Q: What does binary-encounter-Bethe (BEB) theory on G0W0 levels//ωB97X-D3(BJ) give for gaseous BMe2(NMe3) (name: dimethyl(trimethylamine)boron) (remark: not checked against measurements)?
A: The electron impact energy at maximum σ_ion is 69 eV.

Task: estimate the binary-encounter-Bethe (BEB) theory on G0W0 levels//ωB97X-D3(BJ) result for gaseous InH2Et (name: ethyldihydridoindium) (remark: not checked against measurements).
Answer: electron impact energy at maximum σ_ion 72 eV

Q: What does binary-encounter-Bethe (BEB) theory on G0W0 levels//ωB97X-D3(BJ) give for gaseous GaH(NEtMe) (name: (ethylmethylamido)hydridogallium) (remark: not checked against measurements)?
A: The electron impact energy at maximum σ_ion is 72 eV.

Q: What does binary-encounter-Bethe (BEB) theory on G0W0 levels//ωB97X-D3(BJ) give for gaseous GaMeCl (name: chloro(methyl)gallium) (remark: not checked against measurements)?
A: The electron impact energy at maximum σ_ion is 69 eV.

Q: What does binary-encounter-Bethe (BEB) theory on G0W0 levels//ωB97X-D3(BJ) give for gaseous SeCl(NH2) (name: amidochloroselenium) (remark: not checked against measurements)?
A: The electron impact energy at maximum σ_ion is 66 eV.

Q: What does binary-encounter-Bethe (BEB) theory on Hartree-Fock orbitals with an ωB97M-V threshold give for gaseous SbMe2Ph (name: dimethyl(phenyl)antimony) (remark: not checked against measurements)?
A: The electron impact energy at maximum σ_ion is 68 eV.

Task: estimate the binary-encounter-Bethe (BEB) theory on G0W0 levels//ωB97X-D3(BJ) result for gaseous AlMeCl2 (name: dichloro(methyl)aluminium) (remark: not checked against measurements).
Answer: electron impact energy at maximum σ_ion 67 eV

Q: What does binary-encounter-Bethe (BEB) theory on G0W0 levels//ωB97X-D3(BJ) give for gaseous Sb(NCO)3 (name: tris(isocyanato)antimony) (remark: not checked against measurements)?
A: The electron impact energy at maximum σ_ion is 87 eV.